Task: estimate the DFT-PBEsol result for B2 TiRe (remark: not checked against measurements).
Answer: squared intraband plasma frequency in energy units, ħ²ω_p² 62.8 eV²

Q: What does harmonic transition-state theory on r²SCAN+rVV10//rev-vdW-DF2 give for the reaction Ni(Me-amd)* → Ni(CH3NC(CH3)NCH2)* + H* on Ni-terminated δ-Ni2Si(100) (axes b < a < c) (Me-amd: N,N'-dimethylacetamidinate) (remark: the same calculation in rev-vdW-DF2 missed its lab check on barriers; the barrier may be too low, as DFT didn't follow the whole path)?
A: The log10 of the rate constant of the forward reaction in s⁻¹ at 200 °C is 4.9, the log10 of the rate constant of the forward reaction in s⁻¹ at 300 °C is 6.3, the log10 of the rate constant of the forward reaction in s⁻¹ at 400 °C is 7.3 and the log10 of the reverse reaction rate per site in s⁻¹ at unit coverages and 300 °C is 7.4.

Task: estimate the DD-PBE0 on HSE06 geometries result for the B<sub>C</sub>–B<sub>C</sub> pair in 4H-silicon carbide (4H polytype, charge -1, spin 1/2, on the quasi-cubic site of C and the quasi-cubic site of C, about Cs symmetry, nucleus: Si with 2 C at 1.87 to 1.88 Å and 2 B at 1.96 Å, 1.96 Å from the atom with the most spin) (remark: the isotropic part lacks core polarization).
Answer: isotropic hyperfine interaction with the ²⁹Si nucleus 23.3 MHz and axial component b of the ²⁹Si hyperfine tensor (A∥ = a + 2b) -23.8 MHz

Task: estimate the a collision-limit estimate on CCSD(T)//PBE0-D3(BJ) result for the gas-phase reaction BI2 → BI + I (remark: not checked against measurements).
Answer: upper limit of log10 k∞ (k∞ in s⁻¹) at 200 °C -6.4, upper limit of log10 k∞ (k∞ in s⁻¹) at 300 °C -2.7 and upper limit of log10 k∞ (k∞ in s⁻¹) at 400 °C 0.0

Q: What does spin-polarized r²SCAN+rVV10 on geometries relaxed without spin give for tetragonal-phase (P4mm) PbTiO<sub>3</sub>(001) with RuO<sub>2</sub>-terminated SrRuO<sub>3</sub>(001) top and bottom contacts shorted together (t<sub>FE</sub> = 13 cation layers, PbO-terminated, cubic perovskite SrRuO<sub>3</sub> strained to the FE lattice, sharp interfaces, single domain) (remark: the same calculation in HSE06 missed its lab check; a band edge is near the Fermi level in r2SCAN+rVV10, so carriers may spill into the film)?
A: The electron Schottky barrier height with polarization pointing away from the interface is 1.16 eV, the Φ<sub>n</sub> (P pointing toward the interface) is 0.18 eV, the hole SBH at the interface on the tail side of the polarization vector is 0.80 eV and the Φ<sub>p</sub> (P pointing toward the interface) is 1.77 eV.

Q: What does CCSD(T)//ωB97X-D3(BJ) give for gaseous Si(SiH3)F (name: fluoro(silyl)silicon)?
A: The vertical ionization energy is 8.68 eV and the first adiabatic ionization energy is 8.28 eV.

Q: What does ωB97M-V//PBE0-D3(BJ) give for the gas-phase reaction cyclo[C(CH2CH3)CH2CH2CHCHCH] → cyclo[C(CH2)CH2CH2CHCHCH] + CH3?
A: The ΔH<sub>r</sub>(T = 298 K) is 288.4 kJ/mol.

Q: What does ωB97M-V//r²SCAN+rVV10 give for the reaction InCl3(PMe3)* + PMe3(g) → InCl3(PMe3)2* at a top In atom (originally bonded to 5 O) on bare bixbyite-type In<sub>2</sub>O<sub>3</sub>(111) (A = 1.78 nm² per surface cell) (remark: not checked against measurements; a state may be metastable)?
A: The reaction energy of the ligand's uptake is -1.11 eV.

Q: What does hybrid DFT (HSE06) give for the F<sub>i</sub>–F<sub>O</sub> pair in monoclinic zirconia (global-minimum configuration found for each charge state) (remark: the supercell may bias an open shell's anisotropy; not checked against measurements)?
A: The lowest principal value of the elastic dipole tensor for q = +1, E<sub>F</sub> = E<sub>VBM</sub> (positive = expansive) is 0.3 eV, the middle principal elastic dipole moment at charge +1, Fermi level at VBM (sign convention: positive expands the crystal) is 3.9 eV and the P<sub>1</sub> in the +1 charge state for E<sub>F</sub> = E<sub>v</sub> (elastic dipole principal values ordered P<sub>1</sub> ≥ P<sub>2</sub> ≥ P<sub>3</sub>, positive for dilatation of the crystal) is 8.4 eV.

Task: estimate the ωB97X-D3(BJ) result for gaseous Mn(OAc)⁻ (sextet, anion of: (acetato)manganese).
Answer: charge on the Mn atom from Hirshfeld population analysis (HPA) -0.38 e, Hirshfeld charge on the acetato ligand -0.62 e, Hirshfeld atomic spin population of manganese 4.93 and Hirshfeld spin population on the acetato ligand 0.07

Q: What does transition-state theory on HSE06-D3(BJ)//r²SCAN+rVV10 give for the etch step (*O)3Si(CH3) + HF(g) → (*O)2SiF(CH3) + *OH (HF breaking the Si-O back bond) on amorphous SiO<sub>2</sub> with a surface Si-CH<sub>3</sub> density of 4.1 nm⁻² (Si site, reactant r(Si-O) = 1.61, 1.64, 1.66 Å and r(Si-C) = 1.84 Å, rupture of the 1.66 Å bond, A<sub>cell</sub> = 1.45 nm²) (remark: r2SCAN+rVV10 missed its lab check on barriers; may include the release of crowding strain; one patch of a glass that a learned potential made; one site of one small amorphous model)?
A: The common logarithm of the rate in s⁻¹ per empty site for crossing the barrier from the gas at 1 Torr and 25 °C is -12.6, the common logarithm of the rate in s⁻¹ per empty site for crossing the barrier from the gas at 1 Torr and 250 °C is -6.1, the common logarithm of the rate in s⁻¹ per empty site for crossing the barrier from the gas at 1 Torr and 600 °C is -2.5, the log10 of the elementary-step rate constant in s⁻¹ from the adsorbed state at T = 25 °C is -9.2, the log10 of the elementary-step rate constant in s⁻¹ from the adsorbed state at T = 250 °C is -0.2 and the log10 of the elementary-step rate constant in s⁻¹ from the adsorbed state at T = 600 °C is 4.6.

Q: What does PBEsol ΔSCF on r²SCAN+rVV10 geometries give for a surface Ir atom (bonded to 9 Ir, and to C and Ru of the adsorbate; 0.2 Å above the adsorbate-free surface's top heavy atom; one of 2 alike) beside intact adsorbed RuCp2 on bare (111)-oriented iridium surface (surface coverage 0.98 nm⁻²) (remark: its lab check passed, but had no case like this; partly dissociated, with a bond stretched by over 18%; at best metastable, as a reacted form is lower)?
A: The Ir 4f7/2 core-level binding energy relative to E<sub>F</sub> (calibrated against one experimental peak) is 60.51 eV and the E<sub>B</sub>(Ir 4f7/2) − E<sub>B</sub>(substrate Ir 4f7/2) is -0.29 eV.